{"formula": "orthorhombic AgAuS", "sg": "Ima2", "xc": "HSE06+D3(BJ)", "computed VBM–CBM gap [eV]": 0.71}